Simulation summary

Compound & Space group & Functional & Result & measured \\
\hline
Lu2O6PbSr & R3, no. 146 & HSE06 & theoretical minimum vertical gap between the valence and conduction bands 3.75 eV & - \\
Ga2LiNaTe4 & I-4, no. 82 & r²SCAN+rVV10 & crystal density 4.45 g cm⁻³; E_compound − E_competing phases 31 meV per atom; cohesive energy 3.04 eV/atom & - \\
PbMn2O4 & C2221 & r²SCAN+U+rVV10 & V/N 12.2 Å3/atom & - \\
KNiO2 & Pmmn, no. 59 & r²SCAN+U & theoretical minimum vertical gap between the valence and conduction bands 1.15 eV & - \\
Ge2MnNiTh & P42/mmc, no. 131 & r²SCAN & crystal density 9.19 g cm⁻³; cohesive energy 4.94 eV/atom; total DOS at the Fermi energy 0.535 per eV per atom & - \\
As2CuLa2 & P63/mmc, no. 194 & r²SCAN & V/N 24.5 Å3/atom & - \\
cubic F6SiTl2 & - & PBE & crystal density 5.58 g cm⁻³; E_compound − E_competing phases -49 meV per atom; cohesive energy 4.37 eV/atom & density 5.72 g/cm³ \\
B1 FRb & - & r²SCAN & modulus of rigidity (G) 14 GPa; Young's modulus E 37 GPa & shear modulus 12.84 GPa (rock salt, 295 K, Hill average of single-crystal constants, ultrasonic pulse), Young's modulus 33.35 GPa (NaCl structure, polycrystal, 298 K, Voigt-Reuss-Hill average of single-crystal constants, from single-crystal elastic constants) \\